Simulation summary

[GGA-PBEsol] Cu5Co7 (P3m1): average volume per atom = 11 Å³/atom
[HSE06] Sc5GaN6 (#12), +1% isotropic strain within the (001) plane: calculated Eg (direct) = 2.425 eV, hole conductivity effective mass (directional harmonic mean) = 0.421 m₀, E(ε) − E(0) = 3.414 meV/atom, half-trace of the in-plane stress tensor (compression negative) = 4.993 GPa